DFT results

[PET-MAD-S 1.6 (machine-learned potential)] ordered CdS₀.₂₅Se₀.₂₅Te₀.₅ (R3m, #160) (remark: without LO-TO splitting): top optical phonon = 264 cm⁻¹